First-principles data

| formula | case | method | remark | Hf 4f7/2 CLS relative to the substrate component [eV] | initial-state contribution to the Hf 4f7/2 core-level shift relative to the substrate peak [eV] | Hf 4f7/2 core-level shift from the substrate line (final-state part only) [eV] |
|---|---|---|---|---|---|---|
| pristine (-111) facet of m-HfO2 | surface Hf atom (bonded to 6 O, and to O of the adsorbate; 1.1 Å below the adsorbate-free surface's top heavy atom) beside intact adsorbed N2O, 0.76 nm⁻² coverage | r2SCAN ΔSCF on r2SCAN+rVV10 geometries | its lab check passed, but had no case like this; less sure for a transition metal in a compound | 0.31 | 0.23 | 0.08 |